First-principles data

1. orthorhombic ZnGaNO (Pca21): r²SCAN ΔEf -1.2 eV per atom